Q: What does transition-state theory on HSE06-D3(BJ)//r2SCAN+rVV10 give for the reaction O-H* + Hf(NMe2)4 → O-Hf(NMe2)3* + HNMe2 (Hf(NMe2)4 = tetrakis(dimethylamido)hafnium) at a full inhibitor layer of butanoic acid (bound by nPrCOOH + OH* → C4H7O2* + H2O; 3.4 per nm²), less one molecule per cell, on amorphous SiO2 with 4.1 OH per nm² (1.45 nm² cell, gas at 10 Pa) (remark: not checked against measurements; from a constrained structure, not a true saddle; one patch of a glass that a learned potential made; the slab has a lower form; the true top may be higher; with estimated vibrations)?
A: The log k (base 10, k in s⁻¹) for the surface reaction from the adsorbed state at 250 °C is 10.8.